rock-salt CaO (space group Fm-3m) (+0.8% uniaxial strain along [111]) was studied in PBE0@PBE, where its calculated E_g (direct) equals 6.761 eV. Measurements on unstrained CaO (NaCl type, Fm-3m) find a smallest direct gap of 6.88 eV (single crystal, 2 K, direct gap at X point).